Simulation summary

Calculations on CH5N5O6PbS (space group P-1) with r²SCAN+rVV10 yield a distance to the convex hull of 519 meV per atom, an E_coh of 3.91 eV atom⁻¹, a calculated density of 3.24 g/cm^3 and a formation energy per atom including spin-orbit coupling of -0.389 eV atom⁻¹.

With r²SCAN+rVV10, we obtain for In3AlSb4 (space group P-43m) a calculated direct band gap with SOC of 0.38 eV.

With DFT (r2SCAN), we obtain for Pd9AuBi2 (space group P4/mmm) (remark: metallic, and in good metals electrons carry most of the heat) a ratio of bulk to shear moduli (K/G) of 3.78, a speed of sound (longitudinal) of 3.96 km/s, a shear wave velocity of 1.75 km/s, a mean sound velocity vm of 1.98 km/s, a Debye temperature θD of 231 K and a minimum lattice thermal conductivity of 0.64 W m⁻¹ K⁻¹.

With DFT (r2SCAN), we obtain for Ti2ZnGa (space group Fm-3m) a 3d-projected electron count per Ti site in the occupied bands of 3.1, an occupied Ti 3d band center relative to the Fermi level of -1.72 eV, a 3d-projected electron count per Zn site in the occupied bands of 9.9, an occupied Zn 3d band center relative to the Fermi level of -7.76 eV, a 4s-projected electron count per Ga site in the occupied bands of 1.3 and an occupied Ga 4s band center relative to the Fermi level of -7.25 eV.

Calculations on Ni3PtSi4 (space group Pmm2) with DFT (r2SCAN) yield an absorptive part of the interband relative permittivity at 3 eV of 15 and an absorptive part of the interband relative permittivity at 5 eV of 13.

With DFT (r2SCAN), we obtain for VNiPt (space group Pmmm) a spin-orbit-corrected cohesive energy E_coh of 5.22 eV atom⁻¹.

With DFT (r2SCAN), we obtain for AgCu2SnSe4 (space group I-42m) a K0 of 62 GPa.

Calculations on Sr2CuGe2 (space group C2/m) with DFT (r2SCAN) yield a density of states at the Fermi level of 0.50 per eV per atom.